Simulation summary

Task: estimate the RPBE on rescaled r²SCAN geometries result for cleavage fracture on a (111) plane decorated with Zn_Cu substitutional defects in copper (Fm3̄m) (4.52 Zn atoms/nm² (1 per 4 primitive surface cells), charge-neutral supercell, cleaved between atomic layers 2.06 Å apart) (remark: the same calculation in r2SCAN missed its lab check).
Answer: change in relaxed work of separation per Zn atom (bulk-to-surface segregation energy, negative if embrittling) -0.22 eV and change in relaxed work of separation ΔW_sep/W_sep,0 relative to the pure crystal -6.8 %

Task: estimate the DFT (r2SCAN) result for a Ga atom (bonded to 4 O; 3.23 Å from the defect) at interstitial H (charge +1; as a hydroxyl; nearest metals Zn at 2.6 Å, Ga at 2.6 Å, Zn at 2.7 Å, In at 2.8 Å and In at 3.2 Å) in melt-quenched amorphous InGaZnO₄ (quench rate 3 K/ps) (remark: not checked against measurements; a learned potential made the glass; includes a lasting rearrangement of the glass; without the cell's charged background, about 0.2 eV higher per unit of positive charge; with the core hole its sign may differ).
Answer: initial-state Ga 1s core-level binding energy shift relative to the Ga average in the defect-free film 0.04 eV and initial-state Ga 1s core-level shift (CLS) from the same atom's binding energy in the pristine structure 0.08 eV